DFT results

Na₂PdH₆ [Fm3̄m], (111) face, 16.7 Å thick by GGA-PBEsol => ionization energy 5.63 eV
NaAlF₄ [Cmcm], (110) face, 3.5 Å thick by HSE06 hybrid DFT => ionization energy 9.86 eV
Rb4KF5 [I4/mmm], (100) surface, 7.9 Å film by GGA-PBEsol => ionization energy 5.44 eV
Cs₂NaFeH₆ [P3̄m1], (112̄0) face, 12.3 Å thick by HSEsol (remark: doubtful: this k-mesh is coarse for a metal) => ionization energy 3.61 eV
alpha-cristobalite SiO₂, (101) face, 8.2 Å thick by WC => ionization energy 8.51 eV [measured: SiO2 (amorphous): ionisation energy = 9.4 eV]
CdSnSb₂, (110) surface slab, approx. thickness 14 Å, As instead of the outermost Sb by r2SCAN meta-GGA => ionization energy 4.82 eV
Nd₂O₂S [P3̄m1], (101̄1) face, 6.0 Å thick by GGA-PBEsol => ionization energy 1.75 eV
AgAuAl₂O₄ [P6̄m2], (112̄0) face, 5.8 Å thick by mBEEF => ionization energy 4.68 eV
AgInSe₂ [P3m1], (112̄0) face, 8.6 Å thick by GGA-PBEsol => ionization energy 5.54 eV
SrGeV₂O₈ [C2/m], (100) face, 8.4 Å thick by r2SCAN meta-GGA => ionization energy 6.72 eV
InSn2Te3 [P-3m1], (11-20) surface, 8.8 Å film by MS1 => ionization energy 4.44 eV
SrBe₂P₂ [I4/mmm], (100) face, 9.1 Å thick by HSE06 hybrid DFT => ionization energy 4.32 eV
scheelite-type CaMoO₄ [I4₁/a], (001) face, 5.7 Å thick by rev-vdW-DF2 => ionization energy 7.53 eV
Ge₂Si [C2], (001) face, hydrogen-terminated film, 12.1 Å thick by SG4 => ionization energy 4.92 eV
Y4SnC2Bi [P-6m2], (11-20) surface, 3.6 Å film by HISS => ionization energy 2.69 eV
In2Sb4Se4Te5 [Cm], sheet, 1 layer by MGGAC => ionization energy 5.64 eV
Fr₄OCl₂, (100) surface slab, approximately 14 Å thick, indexed in the unit cell of the ordered structure by optPBE-vdW => ionization energy 2.36 eV
MgSi2O5 [Cmcm], (001) surface, 4.8 Å film by MS0 => ionization energy 7.27 eV
BaCaBiBr [R-3m], (10-11) surface, 9.0 Å film by GGA-PBEsol => ionization energy 3.70 eV
K₂CdGeSe₄ [I4̄2m], (001) face, 16.9 Å thick by optPBE-vdW => ionization energy 5.41 eV
RbGeF₂Cl [P2₁/m], (010) face, 12.0 Å thick by SG4 => ionization energy 5.79 eV
Ga3Al2P5 [C2], (100) surface, 4.3 Å film by HSE06 hybrid DFT => ionization energy 5.33 eV
Sr₃AsBi [Pmmn], (100) face, 9.6 Å thick by HSE06 hybrid DFT => ionization energy 4.19 eV
BiAsS₃ [Pnma], (010) face, 7.5 Å thick by HISS => ionization energy 5.97 eV
CsCdTlCl₆ [P312], (112̄0) face, 13.6 Å thick by GGA-PBEsol => ionization energy 7.23 eV
Rb₂HOBr [P2₁/m], (010) face, 11.0 Å thick by r2SCAN meta-GGA => ionization energy 4.62 eV
InAl₃P₂Sb₂ [R3m], (112̄0) face, 10.5 Å thick by PBEsol+D3 => ionization energy 4.94 eV
MgSiO₃ post-perovskite [Cmcm], (110) face, 10.3 Å thick by HISS => ionization energy 7.84 eV
Cd₂Zn₃S₃Se₂ [Imm2], (100) face, 7.9 Å thick by r2SCAN meta-GGA => ionization energy 6.07 eV
Re2SSe3 [P-1], sheet, 3 layers by r2SCAN+D3(BJ) => ionization energy 5.46 eV
K₂MgSnTe₄ [I4̄2m], (100) face, 8.6 Å thick by PBEsol+D3(BJ) => ionization energy 5.61 eV
MgHg₄SeTe₄ [Imm2], (100) face, 6.8 Å thick by MGGAC => ionization energy 5.42 eV